DFT results

Formula; Case; Method; Remark; Result
a 4-atom Cu cluster on bare TiN(100); lowest form found, unreacted with the surface; RPBE; the same calculation in r2SCAN+rVV10 missed its lab check; "island binding energy per atom with respect to well-separated adatoms (> 0 if bound) 0.65 eV; energy to remove one atom from the cluster as an isolated adatom 1.06 eV; excess energy per atom relative to the bulk metal 1.09 eV; Eb/n relative to isolated gas-phase atoms (positive = bound) 1.95 eV; energy to split into supported clusters of 2 and 2 atoms 1.12 eV"
adsorbed iridium cluster of 2 atoms on single-layer MoS2; lowest form found, unreacted with the surface; r2SCAN+rVV10; "this method missed its lab check; rests on an intact structure that is metastable against reacting with the surface"; "island binding energy per atom with respect to well-separated adatoms (> 0 if bound) 0.60 eV; energy to remove one atom from the cluster as an isolated adatom 1.21 eV; excess energy per atom relative to the bulk metal 3.78 eV; Eb/n relative to isolated gas-phase atoms (positive = bound) 3.79 eV"
a 2-atom W cluster on bare cubic TaN(100), distorted; lowest form found, unreacted with the surface; DFT-PBEsol; "the same calculation in r2SCAN+rVV10 missed its lab check; rests on an intact structure that is metastable against reacting with the surface; a soft, vacancy-free slab, unlike the real crystal"; "island binding energy per atom with respect to well-separated adatoms (> 0 if bound) 1.07 eV; energy to remove one atom from the cluster as an isolated adatom 2.14 eV; excess energy per atom relative to the bulk metal 3.00 eV; Eb/n relative to isolated gas-phase atoms (positive = bound) 6.15 eV"
3-atom cluster of silver on an α-cristobalite SiO2(101) slab terminated with 4.9 single silanols nm⁻²; lowest form found, unreacted with the surface; DFT-PBEsol; the same calculation in r2SCAN+rVV10 missed its lab check; "island binding energy per atom with respect to well-separated adatoms (> 0 if bound) 1.08 eV; energy to remove one atom from the cluster as an isolated adatom 0.99 eV; excess energy per atom relative to the bulk metal 1.77 eV; Eb/n relative to isolated gas-phase atoms (positive = bound) 1.32 eV"
adsorbed Au 5-mer on O-modified Ru(0001) (2×2 adlayer, θ = 1/4, hcp threefold sites); lowest form found, unreacted with the surface; DFT-PBEsol; "the same calculation in r2SCAN+rVV10 missed its lab check; a larger cell may hold a lower, longer shape"; "island binding energy per atom with respect to well-separated adatoms (> 0 if bound) 0.21 eV; energy to remove one atom from the cluster as an isolated adatom 0.32 eV; excess energy per atom relative to the bulk metal 0.39 eV; Eb/n relative to isolated gas-phase atoms (positive = bound) 3.35 eV; energy to split into supported clusters of 3 and 2 atoms 0.44 eV"
cluster of 2 Pd atoms on Cu(111); lowest form found, unreacted with the surface; r2SCAN+rVV10; this method missed its lab check; "island binding energy per atom with respect to well-separated adatoms (> 0 if bound) 0.18 eV; energy to remove one atom from the cluster as an isolated adatom 0.37 eV; Eb/n relative to isolated gas-phase atoms (positive = bound) 3.73 eV"
a 6-atom Ag cluster on bare α-Al2O3(0001); lowest form found, unreacted with the surface; HSE06+D3(BJ)//r2SCAN+rVV10; "the same calculation in r2SCAN+rVV10 missed its lab check; the flat form isn't level"; "island binding energy per atom with respect to well-separated adatoms (> 0 if bound) 1.33 eV; Eb/n relative to isolated gas-phase atoms (positive = bound) 2.08 eV; energy to split into supported clusters of 4 and 2 atoms 1.24 eV"
Ta_6 cluster on an h-BN monolayer; lowest form found, unreacted with the surface; HSE06+D3(BJ)//r2SCAN+rVV10; the same calculation in r2SCAN+rVV10 missed its lab check; "island binding energy per atom with respect to well-separated adatoms (> 0 if bound) 4.22 eV; Eb/n relative to isolated gas-phase atoms (positive = bound) 4.86 eV; energy to split into supported clusters of 4 and 2 atoms 6.54 eV"